First-principles data

Crystal & Space group & Case & Method & Remark & Result \\
\hline
trigonal HfTaS2Se2 & P-3m1, trigonal & chlorine incorporated on the selenium sublattice (Cl_Se), 1-in-8 replacement & HSE06+D3(BJ) & - & DOS near EF (about ±0.4 eV) 0.235 states/eV per atom \\
BaIrP & P213 & Sb substituting for P, 1 in 16 & hybrid DFT (HSE06) & - & DOS near EF (about ±0.4 eV) 0.246 states/eV per atom \\
monoclinic LaO2(010) surface & C2/m, monoclinic & 6.1 Å thick film & DFT (PBEsol) & - & surface energy per unit area 1.03 J m⁻² \\
tetragonal YBiSb4O8BrCl & I4mm, tetragonal & - & DFT (PBEsol) & - & V/N 15.9 A^3/atom \\
monoclinic Sr4SSe3 & P2/c, monoclinic & - & vdW-DF3-opt1 & - & computed direct band gap 2.189 eV \\
tetragonal ScRhCu2 & I4/mmm, tetragonal & - & DFT-LDA & without LO-TO splitting & maximum zone-center phonon frequency (no LO-TO splitting) 275 cm-1 \\
tetragonal Fr2PoCl4Br2(101) surface & I4/mmm, tetragonal & 12.4 Å thick film & DFT (PBEsol) & - & electron affinity (EA) 3.44 eV \\
tetragonal Ca2PdIn(110) surface & P4/mmm, tetragonal & 7.4 Å thick film & DFT (r2SCAN) & - & DOS near EF (about ±0.2 eV) 0.700 states/eV per atom \\
monoclinic Mg4MnCd3S4Te4 & Cm, monoclinic & - & hybrid DFT (HSE06) & - & heat of formation -0.99 eV atom⁻¹ \\
monoclinic Pb3SnSe4(010) surface & C2/m, monoclinic & 4.3 Å thick film & DFT-LDA & - & ionization energy 4.90 eV \\
rhombohedral Sc2In2GaN5 & R3m, rhombohedral & - & hybrid DFT (HSE06) & - & computed widest DOS gap near the Fermi level EF 2.978 eV; computed energy gap between occupied and unoccupied states 2.978 eV \\
tetragonal AuHf & P4/nmm, tetragonal & neutral oxygen interstitial (O_i), periodic cell with 32 atoms & DFT (r2SCAN) & - & greatest distance moved by any host atom 0.080 angstrom \\
tetragonal YSc7N8 & P4/mmm, tetragonal & carbon incorporated on the nitrogen sublattice (C_N) (site 3 of 5), 6.25% C substitution & DFT-LDA & doubtful & cell spin magnetic moment 0.152 Bohr magnetons; largest local spin magnetic moment μ_spin 0.030 Bohr magnetons \\
orthorhombic MnGa6 & Cmcm, orthorhombic & cadmium incorporated on the gallium sublattice (Cd_Ga) (site 2 of 3), 1-in-24 replacement & DFT (r2SCAN) & - & DOS near EF (about ±0.4 eV) 0.313 states/eV per atom \\
monoclinic Sc2BiSbTe6 & Pm, monoclinic & - & PET-OMat-S+D3(BJ) (machine-learned potential) & - & softest optical mode frequency at q = 0 (negative if unstable) 45.03 cm-1 \\
cubic Ti2PdZn & F-43m, cubic & indium incorporated on the zinc sublattice (In_Zn), 1-in-8 replacement & hybrid DFT (HSE06) & - & DOS near EF (about ±0.4 eV) 0.570 states/eV per atom; spin polarisation in the vicinity of the Fermi level 31.29 %; cell spin magnetic moment 21.98 Bohr magnetons; largest local spin magnetic moment μ_spin 1.381 Bohr magnetons \\
rhombohedral Sc2Te3 & R-3, rhombohedral & - & WC & - & K0 39 GPa \\
monoclinic WMoS3Te & Pm, monoclinic & 2D form, 2 ML & rev-vdW-DF2 & - & direction-averaged hole mass mh (harmonic mean) 2.989 m₀ \\
Ta2NbSb & P42/mmc & Cr substituting for Nb, 1 in 8 & DFT (r2SCAN) & - & DOS near EF (about ±0.4 eV) 0.455 states/eV per atom \\
hexagonal Mg3Y3PtSi2 & P-62m, hexagonal & - & DFT (PBEsol) & - & elastic stiffness coefficient c33 130.5 GPa; elastic stiffness coefficient c44 75.70 GPa; Hill-averaged Poisson ratio 0.227; longitudinal sound speed in the polycrystalline material 5.444 km s⁻¹; aggregate shear-wave velocity VS 3.233 km s⁻¹; elastic Debye temperature θD 387.6 K \\
rhombohedral MgCo4Ga3(11-20) surface & R-3m, rhombohedral & 10.1 Å thick film & DFT (PBEsol) & - & electron work function 4.66 eV \\
trigonal Ti6Al2O & P-3m1, trigonal & - & DFT (r2SCAN) & - & heat of formation -0.94 eV atom⁻¹ \\
β-SO3 & P21/c, monoclinic & platinum incorporated on the sulfur sublattice (Pt_S), 12.5% Pt substitution & DFT (PBEsol) & - & cell spin magnetic moment 2 Bohr magnetons; largest local spin magnetic moment μ_spin 0.615 Bohr magnetons \\
monoclinic Cd2SnSi2O8 & C2/m, monoclinic & fluorine incorporated on the oxygen sublattice (F_O) (site 2 of 4), 1-in-16 replacement & hybrid DFT (HSE06) & doubtful: it includes the strain energy of another functional's geometry & energy of substitution 1.51 eV \\
monoclinic In3AsSb2 & C2/m, monoclinic & - & r2SCAN+D4 & - & V/N 26.9 A^3/atom \\
La6InSn2 & P-62m & - & PET-OMat-S (machine-learned potential) & without LO-TO splitting & maximum zone-center phonon frequency (no LO-TO splitting) 135 cm-1 \\
rhombohedral SrPd2Al & R-3m, rhombohedral & lanthanum incorporated on the strontium sublattice (La_Sr), 1-in-8 replacement & DFT (PBEsol) & - & energy of substitution -0.40 eV \\
Rh5Ge3 & - & thin (100)-oriented layer, ~14 Å thick, outermost Rh replaced by Au & optPBE-vdW & - & electron work function 4.80 eV \\
tetragonal Ba2TiRuO6 & P4/mmm, tetragonal & - & DFT (PBEsol) & - & DOS near EF (about ±0.4 eV) 0.352 states/eV per atom; spin polarisation in the vicinity of the Fermi level 1.43 %; largest local spin magnetic moment μ_spin 0.146 Bohr magnetons \\
Sc4AsSbBi2 & P2/m & - & BEEF-vdW & - & DOS near EF (about ±0.4 eV) 0.250 states/eV per atom \\
tetragonal Cr2Ga & I4/mmm, tetragonal & - & TASK & - & DOS near EF (about ±0.4 eV) 0.691 states/eV per atom \\
cubic CsRbV2N4 & F-43m, cubic & - & rSCAN & doubtful: it includes the strain energy of another functional's geometry & heat of formation -0.91 eV atom⁻¹ \\